Simulation summary

Compound, Space group, Case, Functional, Remark, Result
CsSc₃Te₄, #164, -, PBEsol, -, formation energy -1.23 eV per atom
Pd₅S₂, #15, (201̄) face, RPBE, perhaps lowered by a distortion, surface energy 0.37 J/m²
AcAlO₃, #221, -, r²SCAN, -, formation energy -3.60 eV per atom
LaAlN₂, #122, -, HSE06, -, theoretical band gap 3.24 eV
MgFe₇Sc₁₅InS₃₂, #160, -, r²SCAN, -, volume 20.9 Å³ per atom
Pd₄AsS₇, #4, -, r²SCAN, -, bulk modulus 57 GPa
Ba4Nd2Cu5TaO14, P4/mbm, -, r²SCAN, 4f moments left out, largest atomic moment 0.50 μB; magnetisation 0.00 T; size of the spin polarisation at Fermi level 0.00 %; lead of parallel spins over the best other order -64 meV per magnetic atom
Sc2Ni6B, Fm-3m, -, r²SCAN, the magnetic order is undecided, magnetic moment 0.09 μB per atom
MnScHf₃N₅, #156, -, r²SCAN, -, volume 11.8 Å³ per atom
AgCuGaBS₄, #17, (120) face, r2SCAN+rVV10, -, surface energy 0.56 J/m²
Cs₃Rb₂C₆, #20, (010) face, r2SCAN+rVV10, -, surface energy 0.11 J/m²
RbBiSe₂, #166, -, r2SCAN+rVV10, -, density 5.94 g/cm³; energy above competing phases -43 meV/atom; cohesive energy 3.10 eV/atom